Simulation summary

clean Co(0001) surface, C atom (bonded to 3 H and N; one of 2 alike) of intact adsorbed SiMe3(NMe2), coverage 1.19 per nm² by r²SCAN ΔSCF on r²SCAN+rVV10 geometries (remark: its lab check passed, but had no case like this) → core-level C 1s binding energy (from the Fermi level, calibrated to one measured line) 285.53 eV
dried a-SiO₂ slab with a free OH coverage of 1.4 nm⁻² and strained Si exposed at the surface, C atom (bonded to 3 H and Al; one of 2 alike) of intact adsorbed AlMe3, coverage 0.69 per nm² by r²SCAN+rVV10 (remark: one small patch, and a learned potential made the glass; the surface is metastable, as it has a lower form; partly dissociated, with a bond stretched by over 18%; at best metastable, as a reacted form is lower) → shortest bond length C-H 1.09 Å, longest bond length C-H 1.10 Å, bond length C-Al 1.94 Å, height above the adsorbate-free surface's top heavy atom 2.1 Å
CrB-type AlHf, averaged over orientations, single crystal with fully diffuse surfaces by RPBE + a Boltzmann size-effect model (remark: not checked against measurements; its bulk resistivity comes from a calculation that missed its lab check) → square-wire resistivity at 295 K (5 nm wide) 71.2 μΩ cm, square-wire resistivity at 295 K (10 nm wide) 53.1 μΩ cm, square-wire resistivity at 295 K (20 nm wide) 44.3 μΩ cm, square-wire resistivity at 295 K (50 nm wide) 39.4 μΩ cm
B4 zinc oxide, Pd atom occupying a Zn lattice site, net spin 2 μB at charge +2 and 3 μB at charge +1 by r²SCAN (remark: a lower electronic state was found; one vibration describes it poorly; one charge would lose its carrier to a band; from an extrapolated curve; such values missed their lab check) → Huang Rhys factor (charge +2, from the geometry of charge +1) 31